Simulation summary

formula	symmetry	method	result
BeZnSi2N4	Pc	optB86b-vdW	computed energy band gap 4.49 eV
GaP	-	the study of doping limits (r²SCAN, against HSE06's band edges)	n-type pinning energy below the CBM -0.14 eV; p-type Fermi-level pinning energy above the valence-band maximum -0.82 eV; lesser of the p-type doping limit above EV and the n-type doping limit below EC -0.82 eV